First-principles data

Calculations on RuCo2NiSi8 (P4/mmm) (+2% biaxial strain in the (001) plane) with r2SCAN yield a resistivity ρ at 300 K of 38.2 uOhm cm.

Calculations on NbPtGa (F-43m) with PBEsol (remark: doubtful) yield a direction-averaged hole mass mh (harmonic mean) of 0.175 m_e.

Calculations on Li2Al2SeS3 (C2) with HSE06 yield a density of 2.451 g/cm3, an average distance from each atom to its closest neighbor of 2.320 Å, a lattice constant a of 11.73 Å, a lattice constant b of 5.612 Å, a unit cell dimension c of 5.674 Å and a conventional unit cell angle β of 118.1 °.

With PET-OMAD-S (machine-learned potential), we obtain for BaLi2Se2 (I4/mmm) an average volume per atom of 22.4 Å³/atom.

With rVV10, we obtain for Si3MoRu2 (P4/mmm) a calculated E_gap of 0.00 eV.

Calculations on TiSi2S6 (P-31m) with vdW-DF2 yield a frequency of the lowest Γ-point optical mode (negative values denote imaginary frequencies) of 55.12 1/cm.

With HSE06, we obtain for TiRhCuGa (F-43m) a calculated E_gap of 0.00 eV.

With r2SCAN, we obtain for ordered Mg0.25Cd0.25Zn0.5Te0.25Se0.75 (Cm) a direction-averaged hole mass mh (harmonic mean) of 0.338 m_e, a max. Γ phonon freq. (computed cell) of 294.6 1/cm and a ΔE_mix vs. I-42m MgCdZn2Te4 and I-42m MgCdZn2Se4 of 11.74 meV per atom.